The Si-Cl pair (Si_C–Cl_C) in 4H-SiC (4H polytype, charge +2, spin 1/2, on the hexagonal site of C and the quasi-cubic site of C, about Cs symmetry, nucleus: Si with 3 C at 1.84 Å, 1 Cl at 2.54 Å and 3 Si at 2.62 to 2.64 Å, with the most spin) was studied in HSE06 hybrid DFT (remark: the isotropic part lacks core polarization), where its eigenvalue of A(²⁹Si) closest to zero equals -96.8 MHz, its ²⁹Si principal hyperfine coupling constant (intermediate in magnitude) equals -96.8 MHz and its largest-magnitude principal value of the ²⁹Si hyperfine tensor equals -242 MHz.